{"compound": "ScInAlN3", "space_group": "P3m1", "system": "+2.4% uniaxial strain along [0001]", "method": "DFT-r2SCAN", "directionally averaged hole effective mass (harmonic mean) [m_e]": 0.547, "strain-induced change in total energy [meV per atom]": 3.810, "uniaxial normal stress (compression negative) [GPa]": 4.136}
{"compound": "Sr₄TaNbN₂O₆", "space_group": "Amm2, no. 38", "method": "TASK", "remark": "doubtful", "directionally averaged hole effective mass (harmonic mean) [m_e]": 0.554}